Computed values

Within PBEsol ΔSCF, cubic perovskite cesium calcium fluoride is found to have a Ce³⁺ Stokes shift of 0.42 eV.
Within DFT-r2SCAN, SrAgSF [P4/nmm] is found to have a modulus of rigidity (G) of 32 GPa and a tensile modulus of 82 GPa.
Hf3N4 [C2/m] was studied in DFT-r2SCAN, where its net magnetic moment μ equals 0.00 μB per atom.
BaAl2H8 [R-3m] was studied in DFT-r2SCAN, where its volume equals 13.2 Å3/atom.
Cs2Ru3Ir3P5 [I-4m2] was studied in r2SCAN+rVV10, where its volume equals 20.3 Å3/atom.
Ca2OsIr [Fm-3m] (nonmagnetic calculation) was studied in r2SCAN+rVV10, where its volume equals 19.2 Å3/atom.
Within DFT-r2SCAN, an interstitial H atom (H(i)) in AcAl4 [I4/mmm] is found to have a binding energy Eb of one inserted H atom of -0.42 eV, a change in cell volume induced by one extra hydrogen atom of 4.3 Å³ and a total magnetic moment of the cell with one extra H atom relative to the pristine cell of 0.00 Bohr magnetons.
Within DFT-r2SCAN, the (001) surface of LaNi2As2 [I4/mmm] (no spin) is found to have a surface energy σ of 1.05 J m-2.
Within r2SCAN+rVV10, Tl2Zn3Se4 [Amm2] is found to have a net magnetic moment μ of 0.00 μB per atom.
Within r2SCAN+rVV10, a (100) slab of zircon (ZrSiO4) is found to have a semilocal ionisation potential IP = E_vac − EV of 8.18 eV and a depth of the conduction band minimum below the vacuum level in semilocal DFT of 2.91 eV.
Within r2SCAN, GaAs containing 10^18.1 Be atoms/cm³, grown at 600 °C and anion richness 0.5 (0 = anion-poor, 1 = anion-rich) (remark: an upper limit) is found to have a log10 of the compensating charge density in e/cm³ of 12.
Within DFT-r2SCAN, rock-salt KCl [Fm-3m] is found to have a high-frequency dielectric constant ε∞ (r2SCAN) of 2.28. Measurements on it find an electronic permittivity of 2.13 (NaCl type).